* CaBe₂P₂ (P3̄m1), at 600 K: DFT (r2SCAN) cubic anharmonic force as a percentage of the harmonic force at classical thermal displacements 27, percent of heat-carrying phonon scattering due to four-phonon processes 12, tunnelling contribution as a percentage of thermal conductivity 2
* Cu₃Mg₂SbO₆ (R3̄c), at 300 K: DFT (r2SCAN) cubic anharmonic force as a percentage of the harmonic force at classical thermal displacements 16, percent of heat-carrying phonon scattering due to four-phonon processes 15, tunnelling contribution as a percentage of thermal conductivity 3
* LiAuS (Fddd), at 300 K: DFT (r2SCAN) cubic anharmonic force as a percentage of the harmonic force at classical thermal displacements 25, percent of heat-carrying phonon scattering due to four-phonon processes 22, tunnelling contribution as a percentage of thermal conductivity 12
* PtGaO₄ (I4₁md), at 300 K: DFT (r2SCAN) cubic anharmonic force as a percentage of the harmonic force at classical thermal displacements 12, percent of heat-carrying phonon scattering due to four-phonon processes 4, tunnelling contribution as a percentage of thermal conductivity 1
* SrCa₃Se₄ (Cmmm), at 600 K: r2SCAN+rVV10 cubic anharmonic force as a percentage of the harmonic force at classical thermal displacements 26, percent of heat-carrying phonon scattering due to four-phonon processes 18, tunnelling contribution as a percentage of thermal conductivity 6
* TlCoUS₃ (Cmcm), at 300 K: DFT (r2SCAN) cubic anharmonic force as a percentage of the harmonic force at classical thermal displacements 22, percent of heat-carrying phonon scattering due to four-phonon processes 26, tunnelling contribution as a percentage of thermal conductivity 8
* α-CoI2 (P-3m1), at 300 K: r2SCAN+U+rVV10 cubic anharmonic force as a percentage of the harmonic force at classical thermal displacements 22, percent of heat-carrying phonon scattering due to four-phonon processes 9, tunnelling contribution as a percentage of thermal conductivity 3
* MnSn(BO₃)₂ (R3̄), at 300 K: r2SCAN+U cubic anharmonic force as a percentage of the harmonic force at classical thermal displacements 13, percent of heat-carrying phonon scattering due to four-phonon processes 4, tunnelling contribution as a percentage of thermal conductivity 2
* Sr₂Ca₂BiSbO (I4mm), at 600 K: r2SCAN+rVV10 cubic anharmonic force as a percentage of the harmonic force at classical thermal displacements 22, percent of heat-carrying phonon scattering due to four-phonon processes 19, tunnelling contribution as a percentage of thermal conductivity 10
* CuNiFeF₆ (P4₂nm), at 300 K: r2SCAN+U cubic anharmonic force as a percentage of the harmonic force at classical thermal displacements 22, percent of heat-carrying phonon scattering due to four-phonon processes 14, tunnelling contribution as a percentage of thermal conductivity 19
* MnAs₂O₄ (P4₂/mbc), at 300 K: r2SCAN+U cubic anharmonic force as a percentage of the harmonic force at classical thermal displacements 16, percent of heat-carrying phonon scattering due to four-phonon processes 16, tunnelling contribution as a percentage of thermal conductivity 11
* Sr3Mg2Cu2P4 (P-3m1), at 600 K: DFT (r2SCAN) cubic anharmonic force as a percentage of the harmonic force at classical thermal displacements 27, percent of heat-carrying phonon scattering due to four-phonon processes 12, tunnelling contribution as a percentage of thermal conductivity 9
* CaGeSeO6 (P312), at 300 K: DFT (r2SCAN) cubic anharmonic force as a percentage of the harmonic force at classical thermal displacements 11, percent of heat-carrying phonon scattering due to four-phonon processes 3, tunnelling contribution as a percentage of thermal conductivity 1
* Ca₂MgF₆ (P4₂/mnm), at 300 K: DFT (r2SCAN) cubic anharmonic force as a percentage of the harmonic force at classical thermal displacements 21, percent of heat-carrying phonon scattering due to four-phonon processes 13, tunnelling contribution as a percentage of thermal conductivity 14
* Tb3Cu3Sb4 (I-43d), at 300 K: DFT (r2SCAN) cubic anharmonic force as a percentage of the harmonic force at classical thermal displacements 17, percent of heat-carrying phonon scattering due to four-phonon processes 4, tunnelling contribution as a percentage of thermal conductivity 9
* KBa₃NbO₆ (R3̄c), at 600 K: DFT (r2SCAN) cubic anharmonic force as a percentage of the harmonic force at classical thermal displacements 24, percent of heat-carrying phonon scattering due to four-phonon processes 14, tunnelling contribution as a percentage of thermal conductivity 29